Simulation summary

Formula  Space group  Method  Mixing enthalpy with respect to Amm2 B$_3$AlNP$_3$ and Amm2 B$_3$AlNAs$_3$ [meV per atom]
B$_3$AlNAsP$_2$  Pm, #6  r2SCANh  23.15